[ωB97M-V//ωB97X-D3(BJ)] gaseous LaCl3(AsH3), name: (arsine)trichlorolanthanum: energy of the relaxed cation relative to the cation at the neutral geometry = -1.61 eV, anion relaxation energy (E_relaxed − E_neutral geometry) = -0.51 eV
[r²SCAN+rVV10] perovskite SrTiO3 with 1 Ga for Ti and 1 F for O in 4 formula units, lowest arrangement found, stress-free, space group Pm, pseudocubic axes a ≤ b ≤ c (remark: this method missed its lab check; the cell is polar, so this may be a frozen ferroelectric's response; omits the quantum motion that keeps real SrTiO3 non-polar): soft-mode frequency along the a axis = 131 1/cm, soft-mode frequency ω_s in the b direction = 133 1/cm, ω_soft (E ∥ c) = 125 1/cm, soft-mode fraction of the ionic dielectric tensor component ε_ion,aa = 0.57, Δε_soft/ε_ion along b = 0.40, c-axis soft-mode contribution normalized to the c-axis ionic dielectric constant = 0.55